Calculations on a neutral Te vacancy in K2Pb2Te3 (Pnma) (Te-rich) with r2SCAN+rVV10 yield a formation energy of 2.0 eV. With r2SCAN, we obtain for a neutral nitrogen vacancy defect in Zr3SiN (No. 63) (N-rich) a formation energy of 4.5 eV.